Calculated properties

| Formula | Symmetry | Method | Formation energy [eV/atom] |
|---|---|---|---|
| α-MnC2O4·2H2O | - | r²SCAN+U+rVV10 | -1.3 |
| Cr5FeIr6 | Immm | DFT-r2SCAN | -0.3 |
| Ru2RhPt | Pmma | DFT-r2SCAN | 0.0 |
| Cu2AlSeS2 | Cc | DFT-r2SCAN | -0.7 |
| SrFeOsO6 | P312 | r²SCAN+U | -1.8 |
| La3MnO6 | Cmc21 | r²SCAN+U | -3.3 |
| Tl3Bi3PaSe8 | R-3m | r²SCAN+rVV10 | -0.7 |
| C19H18FNO | P21 | r²SCAN+rVV10 | -0.1 |